Computed values

r2SCAN run on LaBS3 in C2/m finished: distance to the next valence band = 0.28 eV